DFT results

r²SCAN+rVV10 gives Tl2TmYS4 [P2/m, No. 10] a nearest-neighbour bond length d(Tm–S) of 2.71 Å, a nearest-neighbour bond length d(Y–S) of 2.74 Å and a nearest-neighbour bond length d(Tl–S) of 3.19 Å.
DFT-r2SCAN predicts that CaLa6Mg2 [C2/m, No. 12] has a nearest-neighbour bond length d(Ca–Mg) of 3.34 Å and a nearest-neighbour bond length d(La–Mg) of 3.40 Å.
DFT-r2SCAN predicts that Nb8Pd [I4/mmm, No. 139] has a dNN(Nb–Nb) of 2.83 Å and a nearest-neighbour bond length d(Nb–Pd) of 2.84 Å.
DFT-r2SCAN gives SrMgIn6 [P4/mmm, No. 123] a dNN(In–In) of 2.85 Å, a nearest-neighbour bond length d(Mg–In) of 3.03 Å and a nearest-neighbour bond length d(Sr–In) of 3.58 Å.
r²SCAN+U gives InW2O2F6 [Cm, No. 8] a nearest-neighbour bond length d(W–O) of 1.88 Å, a nearest-neighbour bond length d(W–F) of 1.90 Å and a nearest-neighbour bond length d(In–F) of 2.46 Å.
DFT-r2SCAN gives Ti6Co5Rh [Immm] a nearest-neighbour bond length d(Ti–Co) of 2.57 Å and a nearest-neighbour bond length d(Ti–Rh) of 2.63 Å.
DFT-r2SCAN gives Ba3YTc2O9 [P63/mmc] a nearest-neighbour bond length d(Tc–O) of 1.94 Å, a nearest-neighbour bond length d(Y–O) of 2.22 Å and a nearest-neighbour bond length d(Ba–O) of 2.82 Å.
DFT-r2SCAN gives Pt15CuZn4 [P4/mmm, No. 123] a nearest-neighbour bond length d(Pt–Cu) of 2.73 Å, a dNN(Pt–Pt) of 2.73 Å and a nearest-neighbour bond length d(Pt–Zn) of 2.75 Å.